When RbNaLi2S2 (P4mm) is calculated with DFT-PBEsol, the hole mass (harmonic mean over directions) is 1.069 m_e, the shear modulus (Hill average) is 13.95 GPa, the Young's modulus (Hill average) is 35.32 GPa, the elastic constant C11 is 62.83 GPa and the elastic constant C12 is 4.66 GPa.

When unstrained Sr2Sb2O7 (Imma) is measured, the band gap is 3.86 eV. When Sr2Sb2O7 (Imma) (-1.6% biaxial strain in the (001) plane) is calculated with DFT (r2SCAN), the computed band gap is 2.5 eV.

When AlCuO<sub>2</sub> (C2/m, monoclinic) is calculated with DD-r2SCANH, the computed band gap is 3.8 eV.

We ran BLYP on Al<sub>2</sub>Co<sub>4</sub>TiSc (P4/mmm, tetragonal) and found that its formation energy is -0.6 eV per atom.

We ran HSE06+D3(BJ) on Sn<sub>2</sub>ZrS<sub>6</sub> (R-3, rhombohedral) (remark: without LO-TO splitting) and found that its highest zone-center phonon frequency is 350 cm⁻¹.

We ran PET-OMat-S (machine-learned potential) on Ir<sub>2</sub>FeTa (I-4m2, tetragonal) (remark: not the ground state) and found that its formation energy is -0.4 eV per atom.

We ran DFT-PBEsol on FeMnNb<sub>4</sub>Ta<sub>4</sub> (Cmmm, orthorhombic) (+1.6% strain applied along the [010] axis) (remark: doubtful) and found that its energy relative to the unstrained cell is 3.402 meV/atom.

We ran rev-vdW-DF2 on NiFe<sub>5</sub> (P4/mmm, tetragonal) (-1.5% strain applied along the [001] axis) (remark: not the ground state) and found that its density of states within about 0.2 eV of the Fermi level is 0.940 states/eV per atom, its spin polarisation near the Fermi level is -25.34 % and its largest spin moment on one atom is 2.453 μB.